{"compound": "Be₁₃BCl₅F₂₄", "space_group": "Cm", "method": "DFT-r2SCAN", "heat of formation [eV/atom]": -3.11}
{"compound": "Ba₃NiP₂", "space_group": "Pnma", "method": "r²SCAN+rVV10", "heat of formation [eV/atom]": -0.95}
{"compound": "MnTi7O16", "space_group": "P21/m", "method": "DFT-r2SCAN", "heat of formation [eV/atom]": -3.15}
{"compound": "UZr₃C₄", "space_group": "I4₁32", "method": "DFT-r2SCAN", "heat of formation [eV/atom]": -0.84}
{"compound": "LaRuSnH", "space_group": "Pnma", "method": "DFT-r2SCAN", "heat of formation [eV/atom]": -0.55}
{"compound": "Hf₂Ta₄Rh₅Ir₂Sb₇", "space_group": "P1", "method": "DFT-r2SCAN", "heat of formation [eV/atom]": -0.72}
{"compound": "Ge₅O(AsO₄)₆", "space_group": "P3̄1c", "method": "r²SCAN+rVV10", "heat of formation [eV/atom]": -1.48}
{"compound": "Ba₄GeO", "space_group": "Cmcm", "method": "DFT-r2SCAN", "heat of formation [eV/atom]": -1.18}
{"compound": "LiSr₂SiF", "space_group": "Pmma", "method": "HSEsol", "heat of formation [eV/atom]": -1.38}
{"compound": "BaW₂₈Al₆Ge₂B₃₂", "space_group": "Cmmm", "method": "DFT-r2SCAN", "heat of formation [eV/atom]": -0.32}
{"compound": "MnIn₃₁As₃₁Te", "space_group": "R3m", "method": "r²SCAN+rVV10", "heat of formation [eV/atom]": -0.36}
{"compound": "Al₂SnSe₄", "space_group": "Cccm", "method": "DFT-PBEsol", "heat of formation [eV/atom]": -0.71}
{"compound": "CaNiSi", "space_group": "Pnma", "method": "DFT-PBEsol", "heat of formation [eV/atom]": -0.56}
{"compound": "PbHg₆Al₈Te₂₀", "space_group": "P1", "method": "r²SCAN+rVV10", "heat of formation [eV/atom]": -0.38}
{"compound": "RbHfAsSe", "space_group": "P2₁/m", "method": "DFT-r2SCAN", "heat of formation [eV/atom]": -1.25}
{"compound": "CaCeSc₄Nb₆O₂₄", "space_group": "P1̄", "method": "DFT-r2SCAN", "heat of formation [eV/atom]": -3.31}